reaction AlH(N(CH3)2)2* → AlH(N(CH3)2)* + N(CH3)2* on Al-terminated Ni2Al3(10-11)
functional: optB88-vdW//rev-vdW-DF2
remark: the same calculation in rev-vdW-DF2 missed its lab check
reaction barrier measured from the adsorbed reactant: 0.78 eV
apparent activation barrier, referenced to the gas-phase reactant: -2.53 eV

loss of a C atom from CH2C* to the Rh(100) surface, leaving CH2* + C*
functional: optB88-vdW//rev-vdW-DF2
remark: the same calculation in rev-vdW-DF2 missed its lab check; further bonds break past the saddle
reaction barrier measured from the adsorbed reactant: 1.20 eV